DFT results

We ran DFT (r2SCAN) on Ru2Si4U3 [No. 189] and found that its density is 10.24 g/cm³, its energy above competing phases is 102 meV/atom, its cohesive energy is 5.83 eV/atom and its states at Fermi level is 1.09 per eV per atom. In the lab, WOCl2 (monoclinic) shows a density of 5.92 g/cm³. When WOCl2 [P63/m] is calculated with r2SCAN+rVV10, the density is 4.59 g/cm³, the cohesive energy is 4.83 eV/atom and the states at Fermi level is 0.463 per eV per atom. We ran r2SCAN+rVV10 on AlCsI4 [No. 186] and found that its density is 3.71 g/cm³, its energy above competing phases is 61 meV/atom and its cohesive energy is 2.84 eV/atom. We ran DFT (r2SCAN) on RbS3Ta [No. 186] and found that its density is 4.49 g/cm³, its energy above competing phases is 23 meV/atom and its cohesive energy is 4.83 eV/atom. When Rb2CaCrF6 [I41md] is calculated with r2SCAN+U, the density is 3.81 g/cm³. We ran r2SCAN+rVV10 on Cl6K2LiW [No. 225] and found that its density is 3.34 g/cm³, its energy above competing phases is 55 meV/atom and its cohesive energy is 3.71 eV/atom. We ran r2SCAN+rVV10 on spinel In2MgSe4 and found that its density is 5.26 g/cm³, its energy above competing phases is 10 meV/atom and its cohesive energy is 3.47 eV/atom. We ran DFT (r2SCAN) on B2GdMo [No. 62] and found that its density is 8.52 g/cm³, its energy above competing phases is 99 meV/atom, its cohesive energy is 5.91 eV/atom and its states at Fermi level is 0.49 per eV per atom. When Hf2O9Ta2 [No. 14] is calculated with DFT (r2SCAN), the density is 10.71 g/cm³, the energy above competing phases is 23 meV/atom and the cohesive energy is 7.57 eV/atom. We ran r2SCAN+rVV10 on Fe6Mn2O11 [No. 12] and found that its density is 5.10 g/cm³, its energy above competing phases is 66 meV/atom and its cohesive energy is 5.31 eV/atom. We ran r2SCAN+rVV10 on Pt2Se2Ta11W3 [No. 99] and found that its density is 16.27 g/cm³, its energy above competing phases is 74 meV/atom, its cohesive energy is 7.81 eV/atom and its states at Fermi level is 0.59 per eV per atom. When Cs2HgS2 [I4/mmm] is calculated with DFT-PBE, the density is 3.94 g/cm³, the energy above competing phases is -113 meV/atom and the cohesive energy is 2.45 eV/atom.